Calculated properties

| compound | symmetry | case | functional | result |
|---|---|---|---|---|
| orthorhombic ordered Zr0.5Ti0.5Si (010) | Pmn21 | d_slab = 6.7 Å | DFT (LDA) | D(E) averaged from about 0.2 eV below to about 0.2 eV above E_F 0.561 states/eV per atom |
| rhombohedral CoO8I2 | R-3 | ultrathin sheet, 1-layer | rev-vdW-DF2 | mean nearest-neighbor separation 1.827 Å; vertical distance between the top and bottom atoms 6.497 Å; a 5.119 Å |
| tetragonal AgCuIn4 | I422 | neutral copper-on-indium antisite (CuIn), simulation box of 24 atoms | DFT (PBEsol) | D(E) averaged from about 0.4 eV below to about 0.4 eV above E_F 0.396 states/eV per atom |
| hexagonal Pd6Ge2Si | P-62m | - | DFT (PBE) | formation energy per atom -0.60 eV/atom |